Simulation summary

r²SCAN gives ZnAg₂Mg (Fm3̄m, cubic) (remark: metallic, and in good metals electrons carry most of the heat) an electronic thermal conductivity by Wiedemann Franz at 300 K of 150 W/(m K), a bulk over shear modulus of 3.18, a longitudinal sound speed of 4.04 km/s, a transverse sound speed of 1.90 km/s, a mean sound speed of 2.14 km/s, a Debye temperature of 250 K and a minimum lattice thermal conductivity of 0.67 W/(m K).
r²SCAN predicts that CuPt₂Y₂ (Immm, orthorhombic) (remark: metallic, and in good metals electrons carry most of the heat) has an electronic thermal conductivity by Wiedemann Franz at 300 K of 28 W/(m K), a bulk over shear modulus of 3.59, a longitudinal sound speed of 4.02 km/s, a transverse sound speed of 1.81 km/s, a mean sound speed of 2.05 km/s, a Debye temperature of 224 K and a minimum lattice thermal conductivity of 0.58 W/(m K).
r²SCAN gives Mg3FeAl9Si5 (P-62m) (remark: metallic, and in good metals electrons carry most of the heat) an electronic thermal conductivity by Wiedemann Franz at 300 K of 15 W/(m K), a bulk over shear modulus of 1.69, a longitudinal sound speed of 7.49 km/s, a transverse sound speed of 4.31 km/s, a mean sound speed of 4.79 km/s, a Debye temperature of 561 K and a minimum lattice thermal conductivity of 1.4 W/(m K).
r²SCAN gives Ga₅CuZr (P4/mmm, tetragonal) (remark: metallic, and in good metals electrons carry most of the heat) an electronic thermal conductivity by Wiedemann Franz at 300 K (PBEsol) of 23 W/(m K), a bulk over shear modulus of 2.90, a longitudinal sound speed of 4.48 km/s, a transverse sound speed of 2.18 km/s, a mean sound speed of 2.45 km/s, a Debye temperature of 285 K and a minimum lattice thermal conductivity of 0.75 W/(m K).
r²SCAN predicts that Y2Au (Pnma) (remark: metallic, and in good metals electrons carry most of the heat) has an electronic thermal conductivity by Wiedemann Franz at 300 K of 7.7 W/(m K), a bulk over shear modulus of 2.73, a longitudinal sound speed of 3.56 km/s, a transverse sound speed of 1.76 km/s, a mean sound speed of 1.98 km/s, a Debye temperature of 198 K and a minimum lattice thermal conductivity of 0.44 W/(m K).
r²SCAN predicts that IrEu₄ (I4₁/amd, tetragonal) (remark: metallic, and in good metals electrons carry most of the heat) has an electronic thermal conductivity by Wiedemann Franz at 300 K (PBEsol) of 9.6 W/(m K), a bulk over shear modulus of 1.79, a longitudinal sound speed of 2.43 km/s, a transverse sound speed of 1.38 km/s, a mean sound speed of 1.53 km/s, a Debye temperature of 140 K and a minimum lattice thermal conductivity of 0.27 W/(m K).
r²SCAN predicts that PtIr₃ (P4/mmm, tetragonal) (remark: metallic, and in good metals electrons carry most of the heat) has an electronic thermal conductivity by Wiedemann Franz at 300 K of 90 W/(m K), a bulk over shear modulus of 1.92, a longitudinal sound speed of 5.15 km/s, a transverse sound speed of 2.85 km/s, a mean sound speed of 3.18 km/s, a Debye temperature of 388 K and a minimum lattice thermal conductivity of 1.0 W/(m K).
r²SCAN gives Co₃Nb₂Si (P6₃/mmc, hexagonal) (remark: metallic, and in good metals electrons carry most of the heat) an electronic thermal conductivity by Wiedemann Franz at 300 K (PBEsol) of 6.9 W/(m K), a bulk over shear modulus of 1.75, a longitudinal sound speed of 6.58 km/s, a transverse sound speed of 3.75 km/s, a mean sound speed of 4.16 km/s, a Debye temperature of 533 K and a minimum lattice thermal conductivity of 1.4 W/(m K).
r²SCAN gives NbTa₃ (Fm3̄m, cubic) (remark: metallic, and in good metals electrons carry most of the heat) an electronic thermal conductivity by Wiedemann Franz at 300 K of 46 W/(m K), a bulk over shear modulus of 3.37, a longitudinal sound speed of 4.32 km/s, a transverse sound speed of 1.99 km/s, a mean sound speed of 2.24 km/s, a Debye temperature of 255 K and a minimum lattice thermal conductivity of 0.67 W/(m K). In experiments on Nb0.25Ta0.75 (alloy, Im-3m), the Debye temperature is 260 K.
r²SCAN predicts that AlZrSc₂C (P4/mmm, tetragonal) (remark: metallic, and in good metals electrons carry most of the heat) has an electronic thermal conductivity by Wiedemann Franz at 300 K of 30 W/(m K), a bulk over shear modulus of 1.23, a longitudinal sound speed of 7.84 km/s, a transverse sound speed of 4.89 km/s, a mean sound speed of 5.39 km/s, a Debye temperature of 610 K and a minimum lattice thermal conductivity of 1.4 W/(m K).
r²SCAN gives PtMg₂BaSi (I4mm, tetragonal) (remark: metallic, and in good metals electrons carry most of the heat) an electronic thermal conductivity by Wiedemann Franz at 300 K of 35 W/(m K), a bulk over shear modulus of 2.18, a longitudinal sound speed of 4.07 km/s, a transverse sound speed of 2.17 km/s, a mean sound speed of 2.43 km/s, a Debye temperature of 253 K and a minimum lattice thermal conductivity of 0.57 W/(m K).
r²SCAN predicts that HgPd₅As (P4/mmm, tetragonal) (remark: metallic, and in good metals electrons carry most of the heat) has an electronic thermal conductivity by Wiedemann Franz at 300 K of 79 W/(m K), a bulk over shear modulus of 3.31, a longitudinal sound speed of 4.30 km/s, a transverse sound speed of 2.00 km/s, a mean sound speed of 2.25 km/s, a Debye temperature of 264 K and a minimum lattice thermal conductivity of 0.72 W/(m K).
r²SCAN gives Al₂GaTa (I4/mmm, tetragonal) (remark: metallic, and in good metals electrons carry most of the heat) an electronic thermal conductivity by Wiedemann Franz at 300 K of 34 W/(m K), a bulk over shear modulus of 1.31, a longitudinal sound speed of 6.02 km/s, a transverse sound speed of 3.70 km/s, a mean sound speed of 4.08 km/s, a Debye temperature of 486 K and a minimum lattice thermal conductivity of 1.2 W/(m K).
r²SCAN gives PdNiGe₂ (Pmc2₁, orthorhombic) (remark: metallic, and in good metals electrons carry most of the heat) an electronic thermal conductivity by Wiedemann Franz at 300 K of 48 W/(m K), a bulk over shear modulus of 2.35, a longitudinal sound speed of 5.05 km/s, a transverse sound speed of 2.63 km/s, a mean sound speed of 2.94 km/s, a Debye temperature of 358 K and a minimum lattice thermal conductivity of 0.96 W/(m K).
r²SCAN gives IrRhHfMg (F4̄3m, cubic) (remark: metallic, and in good metals electrons carry most of the heat) an electronic thermal conductivity by Wiedemann Franz at 300 K of 80 W/(m K), a bulk over shear modulus of 2.05, a longitudinal sound speed of 4.87 km/s, a transverse sound speed of 2.65 km/s, a mean sound speed of 2.95 km/s, a Debye temperature of 350 K and a minimum lattice thermal conductivity of 0.89 W/(m K).
r²SCAN predicts that Sn₂Ni₂ScLa (P3̄m1, trigonal) (remark: metallic, and in good metals electrons carry most of the heat) has an electronic thermal conductivity by Wiedemann Franz at 300 K of 25 W/(m K), a bulk over shear modulus of 1.90, a longitudinal sound speed of 4.71 km/s, a transverse sound speed of 2.62 km/s, a mean sound speed of 2.91 km/s, a Debye temperature of 315 K and a minimum lattice thermal conductivity of 0.73 W/(m K).